| Formula | Symmetry | Method | Remark | Bulk-to-shear modulus ratio | P-wave velocity VP [km/s] | Shear sound velocity [km/s] | Mean acoustic wave velocity [km/s] | Debye temperature [K] | κL,min [W m⁻¹ K⁻¹] |
|---|---|---|---|---|---|---|---|---|---|
| BaLa2(Te3O8)(TeO3)2 | C2/c | r2SCAN meta-GGA | - | 1.79 | 3.85 | 2.18 | 2.42 | 282 | 0.70 |
| Tb₂Al | No. 62 | r2SCAN meta-GGA | metallic, and in good metals electrons carry most of the heat | 1.89 | 3.65 | 2.03 | 2.26 | 226 | 0.48 |